transition-state theory on optB88-vdW//r2SCAN+rVV10 (no better than guessing on published processes) predicts that the initial uptake of (1-ethyl-1,4-cyclohexadiene)(ethylbenzene)ruthenium after the inhibitor trimethoxy(propyl)silane (100 Pa; a layer with a one-molecule gap in each cell wherever it stays) on bare Ru(0001) versus methylated amorphous SiO2 (SiOCH model) with 2.8 Si-CH3 per nm² and 1.4 OH per nm² (precursor pressure at the surface 10 Pa) (remark: r2SCAN+rVV10 missed its lab check on sticking probabilities; first steps on ideal surfaces, not a film's selectivity; one patch of a glass that a learned potential made; the limits are for a further step that takes 1 s or no time; the slab may have a lower form; this approach missed its lab check on selectivity; uptake on Ru(0001) may be too high; uptake on SiOCH may be too low) has a lower limit of log_10[R_uptake(Ru(0001))/R_uptake(SiOCH)] at 150 °C of 8.7, a lower limit of log_10[R_uptake(Ru(0001))/R_uptake(SiOCH)] at 250 °C of 8.3, a lower limit of log_10[R_uptake(Ru(0001))/R_uptake(SiOCH)] at 350 °C of 7.9, an upper limit of the log10 uptake-rate ratio Ru(0001)/SiOCH at 150 °C of 10.7, an upper limit of the log10 uptake-rate ratio Ru(0001)/SiOCH at 250 °C of 12.4 and an upper limit of the log10 uptake-rate ratio Ru(0001)/SiOCH at 350 °C of 12.8.